Computed values

With r²SCAN+D4, we obtain for C6H8F4Hg2N2 (space group P-1) a calculated band gap of 2.8 eV.
With r²SCAN+SOC, we obtain for MgMnNb6 (space group Pm-3) (-2.4% axial strain in the [111] direction) a calculated band gap of 0.0 eV.
With r²SCANh, we obtain for MgSbF5 (space group P-1) (on the lattice of MgAuF5) a calculated band gap of 2.9 eV.
Calculations on CdHg3S4 (space group P-43m) with DFT-HSE06 yield a calculated band gap of 0.8 eV.
With DFT (LDA), we obtain for C14H16Cl2N2O6 (space group P-1) (under an applied pressure of 8 GPa) a calculated band gap of 1.2 eV.
Calculations on H4MnP3NS6 (space group R3) with DFT-HSE06 yield a calculated band gap of 3.1 eV.
Calculations on WTl3O3F3 (space group R3) (under an applied pressure of 8 GPa) with DD-r²SCANH yield a calculated band gap of 4.3 eV.
Calculations on Ruddlesden-Popper Zr3Ba4S10 (space group I4/mmm) with evGW@r²SCAN yield a calculated band gap of 1.5 eV.
Calculations on Y2InSc4Sb7 (space group R-3m) (under an applied pressure of 4.5 GPa) with DFT-HSE06 yield a calculated band gap of 0.0 eV.
Calculations on Re2SSeTe2 (space group R3m) with HSE03+SOC yield a calculated band gap of 0.0 eV.
With DFT-PBEsol, we obtain for Ni6Co3Fe5 (space group Cm) a calculated band gap of 0.0 eV.
With TM, we obtain for In3ScS6 (space group R-3) a calculated band gap of 1.5 eV.